Computed values

CuLuO₃ (Pbcm, No. 57) | r2SCAN+U | net moment 0.00 μB/atom
Al₂O₈P₂ (Imm2, No. 44) | r2SCAN | net moment 0.00 μB/atom